With r²SCAN+rVV10, we obtain for CsMg4AsP2 (P4/mmm) an electron density of states mass of 0.36 m_e, an effective density of conduction states at 300 K of 5.3e+18 per cm³, a distance to the next conduction band of 1.15 eV, a hole mass of 1.4 m_e, a hole density of states mass of 3.4 m_e and an effective density of valence states at 300 K of 1.6e+20 per cm³.
With r²SCAN+rVV10, we obtain for K2HgSiTe4 (I-42m) an electron density of states mass of 0.32 m_e, an effective density of conduction states at 300 K of 4.6e+18 per cm³, a distance to the next conduction band of 2.23 eV, a hole mass of 0.92 m_e, a hole density of states mass of 4.1 m_e and an effective density of valence states at 300 K of 2.1e+20 per cm³.
Calculations on RbLa2C6O6N6Cl (P63/m) with DFT (r2SCAN) yield an electron density of states mass of 26 m_e, an effective density of conduction states at 300 K of 3.3e+21 per cm³, a distance to the next conduction band of 0.00 eV, a hole mass of 5.9 m_e, a hole density of states mass of 7.1 m_e and an effective density of valence states at 300 K of 4.8e+20 per cm³.
Calculations on monoclinic Br8CdNa2U (P2/m) with r²SCAN+U yield an electron density of states mass of 7.5 m_e, an effective density of conduction states at 300 K of 5.2e+20 per cm³, a distance to the next conduction band of its spin of 0.00 eV, a distance to the conduction bottom of the other spin of 1.01 eV, a hole mass of 12 m_e and a hole density of states mass of 6.5 m_e.
With r²SCAN+rVV10, we obtain for orthorhombic AgAlLa2Te5 (Cmc21) an electron density of states mass of 2.0 m_e, an effective density of conduction states at 300 K of 6.8e+19 per cm³, a distance to the next conduction band of 0.00 eV, a hole mass of 0.96 m_e, a hole density of states mass of 1.5 m_e and an effective density of valence states at 300 K of 4.6e+19 per cm³.
Calculations on orthorhombic BiCl4Gd3O4 (Amm2) with DFT (r2SCAN) yield an electron density of states mass of 3.3 m_e, an effective density of conduction states at 300 K of 1.5e+20 per cm³, a distance to the next conduction band of its spin of 0.07 eV, a distance to the conduction bottom of the other spin of 0.24 eV, a hole mass of 1.6 m_e and a hole density of states mass of 0.99 m_e.
Calculations on rhombohedral CsNp3Rb2S8 (R3m) with r²SCAN+rVV10 yield an electron density of states mass of 4.3 m_e, an effective density of conduction states at 300 K of 2.2e+20 per cm³, a distance to the next conduction band of its spin of 0.06 eV, a distance to the conduction bottom of the other spin of 0.05 eV, a hole mass of 15 m_e and a hole density of states mass of 5.1 m_e.
Calculations on monoclinic Li5O5Pa (C2/m) with DFT (r2SCAN) yield an electron density of states mass of 6.2 m_e, an effective density of conduction states at 300 K of 3.9e+20 per cm³, a distance to the next conduction band of 0.62 eV, a hole mass of 2.2 m_e, a hole density of states mass of 2.7 m_e and an effective density of valence states at 300 K of 1.1e+20 per cm³.
Calculations on Sr2BiNbO6 (Pn-3) with DFT (r2SCAN) yield an electron density of states mass of 2.3 m_e, an effective density of conduction states at 300 K of 8.8e+19 per cm³, a distance to the next conduction band of 0.00 eV, a hole mass of 0.61 m_e, a hole density of states mass of 0.66 m_e and an effective density of valence states at 300 K of 1.3e+19 per cm³.
Calculations on LiGdSeS (R3m) with DFT (r2SCAN) yield an electron density of states mass of 1.3 m_e, an effective density of conduction states at 300 K of 3.8e+19 per cm³, a distance to the next conduction band of its spin of 0.00 eV, a hole mass of 1.0 m_e, a hole density of states mass of 2.6 m_e and an effective density of valence states at 300 K of 1e+20 per cm³.
With DFT (r2SCAN), we obtain for tetragonal Ge2O8PaSm (I-4m2) an electron density of states mass of 29 m_e, an effective density of conduction states at 300 K of 4e+21 per cm³, a distance to the next conduction band of 0.01 eV, a hole mass of 1.5 m_e, a hole density of states mass of 7.5 m_e and an effective density of valence states at 300 K of 5.1e+20 per cm³.
Calculations on Cs3NaBe2Cl8 (P-3m1) with r²SCAN+rVV10 yield an electron density of states mass of 0.41 m_e, an effective density of conduction states at 300 K of 6.5e+18 per cm³, a distance to the next conduction band of 0.58 eV, a hole mass of 8.4 m_e, a hole density of states mass of 11 m_e and an effective density of valence states at 300 K of 9.1e+20 per cm³.